## Cu₂CdSiS₂Te₂ in #42, antimony dopant on a tellurium site, substitution level 1/8
DFT-HSE06 results
substitutional energy: 1.3 eV

## TaPd in #129, lead dopant on a palladium site, substitution level 1/16
DFT-PBEsol results
substitutional energy: 2.2 eV

## Rh3CuAl4 in Pmmm, Li substituting for Cu, 1 in 4
PET-OMat-S (machine-learned potential) results
substitutional energy: -0.2 eV

## Cu₂AlTeSe₂ in #8, phosphorus dopant on a tellurium site, substitution level 1/6
MACE-MPA-0 (machine-learned potential) results
substitutional energy: 0.6 eV

## ZrNb3C3 in R3m, Hf substituting for Zr, 1 in 4
DFT-PBEsol results
substitutional energy: -0.1 eV

## LaV₂Si₂C in #123, aluminum dopant on a silicon site, substitution level 1/8
DFT-r2SCAN results
substitutional energy: 0.7 eV

## La₂RuNi₃As₄ in #21, gallium dopant on an arsenic site (site 2 of 3), substitution level 1/12
DFT-PBEsol results
substitutional energy: 0.4 eV

## Sr₃CaIrO₆ in #167, sulfur dopant on an oxygen site, substitution level 1/24
vdW-DF-cx results
remark: doubtful: it includes the strain energy of another functional's geometry
substitutional energy: 2.8 eV

## YAuOSe in #67, sulfur dopant on an oxygen site, substitution level 1/8
SevenNet-l3i5 (machine-learned potential) results
substitutional energy: 3.9 eV

## Ni6Sb in P4/mmm, Cu substituting for Ni (site 2 of 3), 1 in 24
DFT-PBEsol results
substitutional energy: 0.0 eV

## Zn2In3AlO8 in R-3m, Cd substituting for In, 1 in 6
PET-OMat-S (machine-learned potential) results
substitutional energy: 2.7 eV

## Ge₆SSeTe₄ in #156, chlorine dopant on a sulfur site, substitution level 1/4
DFT (LDA) results
remark: doubtful: it includes the strain energy of another functional's geometry
substitutional energy: 0.1 eV

## RuWO₅ in #38, selenium dopant on an oxygen site (next to 2 Ru and 1 W), substitution level 1/20
DFT-HSE06 results
remark: doubtful: the cell isn't fully relaxed
substitutional energy: 3.2 eV

## herzenbergite (SnS), calcium dopant on a tin site, substitution level 1/16
DFT-HSE06 results
substitutional energy: -3.1 eV

## LaYGaAl in #216, germanium dopant on an aluminum site, substitution level 1/16
DFT-r2SCAN results
substitutional energy: -0.8 eV

## stannite Cu₂HgSnSe₄, chromium dopant on a copper site, substitution level 1/8
SevenNet-l3i5 (machine-learned potential) results
substitutional energy: 0.5 eV

## Bi₈Se₃ in #12, chlorine dopant on a selenium site (6-fold site), substitution level 1/9
SevenNet-0+D3(BJ) (machine-learned potential) results
remark: doubtful
substitutional energy: -0.5 eV

## Sr₂SnO₄ in #138, bromine dopant on an oxygen site (site 3 of 3), substitution level 1/16
PBEsol+D3(BJ) results
remark: doubtful: it includes the strain energy of another functional's geometry
substitutional energy: 3.4 eV

## HgZn₂Te₃ in #9, indium dopant on a zinc site (site 2 of 2), substitution level 1/12
DFT-r2SCAN results
substitutional energy: 1.1 eV

## LaAl in #63, tin dopant on an aluminum site (10-fold site), substitution level 1/16
DFT-PBEsol results
substitutional energy: -0.6 eV

## CuO in #131, gold dopant on a copper site, substitution level 1/16
r²SCAN+SOC results
remark: doubtful: it includes the strain energy of another functional's geometry
substitutional energy: 1.5 eV

## ordered Zr₀.₅Ti₀.₅FeIrAl in #115, ruthenium dopant on an iron site, substitution level 1/8
DFT-r2SCAN results
substitutional energy: -1.2 eV

## RhPt₂ in #139, palladium dopant on a rhodium site, substitution level 1/9
DFT-HSE06 results
substitutional energy: 0.1 eV

## Ga₂AlSb₃ in #157, tin dopant on an antimony site (next to 4 Ga), substitution level 1/18
DFT-HSE06 results
remark: doubtful: it includes the strain energy of another functional's geometry
substitutional energy: 1.0 eV